compound  symmetry  system  functional  remark  result
zirconium manganese silicide Zr5Mn5Si6  P31m, no. 157  -  DFT (PBEsol)  -  magnetic moment 0.5 Bohr magnetons per atom
strontium zirconium titanium oxide Sr4ZrTi3O12  Pmmm, no. 47  (010) plane strained biaxially by -0.5%  rigid-ion Morse (force field)  -  elastic strain energy 0.693 meV/atom; mean in-plane normal stress in the tension-positive convention -1.769 GPa
gallium aluminum antimonide Ga3AlSb4  P3m1, no. 156  -  PET-MAD-S 1.6 (machine-learned potential)  -  atomic volume 29 A^3/atom
SnSi5C6  C2, no. 5  -  HSE06@PBE  -  calculated energy gap 2.3 eV
tin silicide SnSi7  P-43m, no. 215  -  DFT-LDA  -  empirical-model Hv 8.221 GPa; longitudinal sound speed in the polycrystalline material 7.193 km/s; polycrystalline shear wave velocity 4.199 km/s; Debye temperature from elastic constants 501.0 K
Lu2Ru3Fe3Si4  P2/m  on the lattice of La2Ru3Fe3Si4  DFT (PBEsol)  -  mean distance to the closest neighbouring atom 2.482 Å; average Lu-site bond length (20 nearest neighbors) 3.259 Å
bismuth ruthenium aluminum oxide Bi2RuAlO6  Fm-3m, no. 225  -  r2SCAN meta-GGA  doubtful  magnetic moment 0.1 Bohr magnetons per atom
indium gallium aluminum phosphide In2GaAlP4  Cm, no. 8  ε_biax = -3% in the (001) plane, all other strains zero  DFT (PBEsol)  without LO-TO splitting  top zone-centre optical mode 465 cm^-1